Crystal  Space group  System  Method  Remark  Result
gas-phase reaction BH2(NHMe) → BH + MeNH2  -  -  PBE0-D3(BJ)  -  absolute wavenumber of the transition state's imaginary normal mode 1412 1/cm; transition-state B-H bond length (bond being broken) 1.469 Å; transition-state B-N bond length (bond being broken) 1.510 Å; forming N-H bond length in the transition state 1.172 Å
gaseous Ga(hfac)  -  hfac: hexafluoroacetylacetonato  PBE0-D3(BJ)  -  dipole moment 0.72 D; HOMO level -7.71 eV; calculated ΔE_HOMO-LUMO 4.80 eV; ZPE 174.9 kJ mol⁻¹; standard molar entropy S°_m(298 K) 484 J/(mol K); harmonic vibrational frequency of the most intense IR band 1239 1/cm
low-density amorphous structure of InGaZnO4 at 5.53 grams per cubic centimetre  -  O atom (bonded to 1 In and 3 Zn; 2.82 Å from the defect) at an O vacancy holding one H (charge -1; as H on metal; the missing O was bonded to 1 In, 1 Ga and 2 Zn; nearest metals Zn at 1.9 Å, Ga at 1.9 Å, In at 2.3 Å, Zn at 2.4 Å and Ga at 3.5 Å)  r2SCAN  such values missed their lab check; a learned potential made the glass; it may ionize in a larger cell; metals trap two of the electrons, and in HSE06 such forms are almost never as stable as charge +1  NQCC C_Q for ¹⁷O 2.54 MHz; quadrupole asymmetry parameter η 0.37
(C, O)-codoped wurtzite Al0.67Sc0.33N (2.08% and 2.08% of anion sites, respectively)  -  fully relaxed, single Al32Sc16CN46O SQS  r2SCAN  -  static dielectric constant perpendicular to c at fixed strain 9.52; low-frequency dielectric constant for E ∥ c, clamped cell 13.48
CH2CHCHCCHCH_ads on copper (111)  -  -  optB88-vdW//rev-vdW-DF2  the same calculation in rev-vdW-DF2 missed its lab check  formation energy ΔEf with respect to gaseous CH4 and H2 7.61 eV
alpha-Al2O3  R-3c  C-on-Al substitution, net charge +1, off-centre C in the optimised geometry  r2SCAN  -  distance of the carbon atom from its nominal lattice position 0.85 Å
gas-phase dissociative electron attachment e⁻ + Ta(NtBu)H → Ta(NtBu)⁻ + H  -  -  CCSD(T)//ωB97X-D3(BJ)  not checked against measurements; a ground state's spin is unsure; lacks the spin-orbit correction; spin-contaminated  thermochemical threshold Eth(0 K) 1.95 eV
gaseous WH(NH2NH)Cp2  -  -  ωB97X-D3(BJ)  -  dipole moment 2.88 D